Simulation summary

(130) BaLaAgTe₂S surface [Cmcm], Ag-terminated, with S beneath, from the bulk band edges | r2SCAN+rVV10 | VBM depth below vacuum 4.58 eV
BaAg2S2 [P-3m1], (0001) surface, ending in Ag over S, from the bulk band edges | hybrid DFT (HSE06) | VBM depth below vacuum 5.52 eV
(101) RbSn₂Br₅ surface [I4/mcm], terminated by a half layer of Br, with Br and Sn beneath, from the bulk band edges | r2SCAN+rVV10 | VBM depth below vacuum 6.39 eV
(11̄0) Ba₂YMoO₆ surface [P1̄], O-terminated, with 2 Ba beneath, from the bulk band edges | r2SCAN+U | VBM depth below vacuum 2.44 eV
(0001) CaBe₂As₂ surface [P3̄m1], Be-terminated, with As beneath, from the bulk band edges | DFT (r2SCAN) | VBM depth below vacuum 4.69 eV
(110) CuGaTeSe surface [Cc], Se-terminated, with Ga, Se and Ga beneath, from the bulk band edges | r2SCAN+rVV10 | VBM depth below vacuum 5.14 eV
TlZnPO4 [P21], (100) surface, ending in Tl over O, from the bulk band edges | DFT (r2SCAN) | VBM depth below vacuum 6.37 eV
(101̄1) Sr₃Se₂S surface [P3̄m1], terminated by a half layer of Sr, with Se, Sr and S beneath, from the bulk band edges | hybrid DFT (HSE06) | VBM depth below vacuum 4.67 eV
Be2SnSiAs4 [I-4], (001) surface, ending in half a plane of BeSn over 2 As, from the bulk band edges | DFT (r2SCAN) | VBM depth below vacuum 4.76 eV
(001) MgCd₂ZnTe₄ surface [I4̄], terminated by a half layer of CdZn, with 2 Te beneath, from the bulk band edges | r2SCAN+rVV10 | VBM depth below vacuum 5.89 eV
forsterite (dimagnesium silicate) [Pnma], (110) surface plane, terminated by 2 O, with SiO beneath, from the bulk band edges | DFT (r2SCAN) | VBM depth below vacuum 8.37 eV
(110) cubic mercury(II) fluoride surface, HgF₂-terminated, with HgF₂ beneath, from the bulk band edges | hybrid DFT (HSE06) | VBM depth below vacuum 8.57 eV
manganese(II) orthosilicate (Mn₂SiO₄) [Pnma], (100) surface plane, Mn-terminated, with 2 O beneath, from the bulk band edges | hybrid DFT (HSE06) | VBM depth below vacuum 5.37 eV
(100) Ba₉Ge₄O surface [I4/m], Ge-terminated, with Ba beneath, from the bulk band edges | hybrid DFT (HSE06) | VBM depth below vacuum 2.78 eV
caesium diuranate (Cs₂U₂O₇) [C2/m], (201̄) surface plane, O-terminated, with O and U beneath, from the bulk band edges | DFT (r2SCAN) | VBM depth below vacuum 4.87 eV
(001) K₂CdSb(SH)S₃ surface [P1̄], H-terminated, with S, K and Cd beneath, from the bulk band edges | hybrid DFT (HSE06) | VBM depth below vacuum 5.92 eV
(101) marcasite-type iron diphosphide surface [Pnnm], P-terminated, with Fe beneath, from the bulk band edges | hybrid DFT (HSE06) | VBM depth below vacuum 5.50 eV
yttrium orthoscandate (YScO₃) [Ibca], (111) surface plane, O-terminated, with 2 O beneath, from the bulk band edges | hybrid DFT (HSE06) | VBM depth below vacuum 6.96 eV
(112̄0) CdZnTe₂ surface [P3m1], CdZnTe₂-terminated, with CdZnTe₂ beneath, from the bulk band edges | hybrid DFT (HSE06) | VBM depth below vacuum 5.51 eV
(001) AgGaGeSe₄ surface [I4̄], terminated by 2 Se, with AgGa beneath, from the bulk band edges | r2SCAN+rVV10 | VBM depth below vacuum 5.99 eV
(101̄1) RbHoSe₂ surface [R3̄m], terminated by a half layer of Rb, with Se beneath, from the bulk band edges | r2SCAN+rVV10 (remark: 4f levels left out) | VBM depth below vacuum 4.39 eV
(001) Cs₂Ni(NO₃)₄ surface [P1̄], O-terminated, with O and CsN beneath, from the bulk band edges | r2SCAN+U | VBM depth below vacuum 6.42 eV
silver bismuth tungstate (AgBiW₂O₈) [I4̄], (112) surface plane, O-terminated, with 2 O beneath, from the bulk band edges | DFT (r2SCAN) | VBM depth below vacuum 6.97 eV
(111) Y₂ScCrS₆ surface [P2₁/c], S-terminated, with 3 S beneath, from the bulk band edges | hybrid DFT (HSE06) | VBM depth below vacuum 6.65 eV
Ba3Zr2O7 [I4/mmm], (112) surface, ending in Ba (out of BaO) over O (out of BaO) and 2 O, from the bulk band edges | hybrid DFT (HSE06) | VBM depth below vacuum 4.90 eV
(100) FePSe surface [P2₁/c], Se-terminated, with Fe beneath, from the bulk band edges | hybrid DFT (HSE06) | VBM depth below vacuum 6.03 eV
(001) SrCa₃Sn₂ surface [Pmc2₁], Ca-terminated, with Ca and Sn beneath, from the bulk band edges | hybrid DFT (HSE06) | VBM depth below vacuum 2.70 eV
SVPO (Ag₂VO₂(PO₄)) [C2/m], (201) surface plane, terminated by 2 Ag, with O beneath, from the bulk band edges | hybrid DFT (HSE06) | VBM depth below vacuum 7.54 eV
(011) Na₂Pd₃O₄ surface [Immm], Pd-terminated, with O beneath, from the bulk band edges | hybrid DFT (HSE06) | VBM depth below vacuum 4.89 eV
(001) Ca₂AlMoO₆ surface [P2₁/c], terminated by a half layer of Ca₂O₂, with 2 O beneath, from the bulk band edges | hybrid DFT (HSE06) | VBM depth below vacuum 3.16 eV
(111) ZrRhBi surface [F4̄3m], Zr-terminated, with Rh beneath, from the bulk band edges | hybrid DFT (HSE06) | VBM depth below vacuum 3.80 eV
β-Mg2P2O7 [C2/m], (010) surface, ending in Mg over 2 O, from the bulk band edges | DFT (r2SCAN) | VBM depth below vacuum 6.86 eV